SrAsF5 (Pbcm) by r²SCAN + SOC → r²SCAN bandgap including SOC 5.84 eV
RbSeS₂ (#1) by r²SCAN + SOC → r²SCAN bandgap including SOC 1.42 eV
C₈H₈Cl₂CuNO₂ (#2) by r²SCAN + SOC → r²SCAN bandgap including SOC 1.69 eV
LiInThBr6 (P-31c) by r²SCAN + SOC → r²SCAN bandgap including SOC 2.82 eV
AuSeO₃ (#2) by r²SCAN + SOC → r²SCAN bandgap including SOC 1.25 eV
Zn₂SrBa₂P₄ (#12) by r²SCAN + SOC → r²SCAN bandgap including SOC 0.08 eV
Zr2TiSe6 (C2/m) by r²SCAN + SOC → r²SCAN bandgap including SOC 0.10 eV
ScLi₅Cl₈ (#65) by r²SCAN + SOC → r²SCAN bandgap including SOC 4.37 eV
LaSe2F (C2/m) by r²SCAN + SOC → r²SCAN bandgap including SOC 0.57 eV
BiCO₃ (#166) by r²SCAN + SOC → r²SCAN bandgap including SOC 1.66 eV
La₄N₂Te₂Se (#12) by r²SCAN + SOC → r²SCAN bandgap including SOC 0.90 eV
TaAg₃S₄ (#215) by r²SCAN + SOC → r²SCAN bandgap including SOC 2.04 eV
AgLaBaS₃ (#62) by r²SCAN + SOC → r²SCAN bandgap including SOC 1.88 eV
BeHgS₂ (#115) by r²SCAN + SOC → r²SCAN bandgap including SOC 1.47 eV
InBiBr₆ (#5) by r²SCAN + SOC → r²SCAN bandgap including SOC 2.44 eV
C₁₆H₁₆BFeP (#2) by r²SCAN + SOC → r²SCAN bandgap including SOC 2.99 eV
CaTiO₃ (calcium titanium trioxide) (#99) by r²SCAN + SOC → r²SCAN bandgap including SOC 2.62 eV; vs experiment: CaTiO3 (Pnma): band gap = 3.4 eV (ceramic, approximate)
ScTl₃Sb₂Se₆ (#12) by r²SCAN + SOC → r²SCAN bandgap including SOC 0.63 eV
BiMgSr₂P (#36) by r²SCAN + SOC → r²SCAN bandgap including SOC 0.79 eV
Cd(NO3)2·4H2O (Fdd2) by r²SCAN + SOC → r²SCAN bandgap including SOC 4.19 eV
C₁₇H₁₈O₄S (#4) by r²SCAN + SOC → r²SCAN bandgap including SOC 3.74 eV
Na2LaAtO6 (R-3) by r²SCAN + SOC → r²SCAN bandgap including SOC 1.74 eV
Na3RaAs2 (Immm) by r²SCAN + SOC → r²SCAN bandgap including SOC 1.07 eV
CsGa(SeO4)2 (P-3) by r²SCAN + SOC → r²SCAN bandgap including SOC 4.02 eV
ZrHTeI (#160) by r²SCAN + SOC → r²SCAN bandgap including SOC 1.28 eV
C6H6N4O3Pb (P21/c) by r²SCAN + SOC → r²SCAN bandgap including SOC 2.32 eV
Sr₄CN₄ (#62) by r²SCAN + SOC → r²SCAN bandgap including SOC 1.53 eV
ScAgCl₄ (#12) by r²SCAN + SOC → r²SCAN bandgap including SOC 1.96 eV
Sr₃N₂ (tristrontium dinitride) (#206) by r²SCAN + SOC → r²SCAN bandgap including SOC 0.69 eV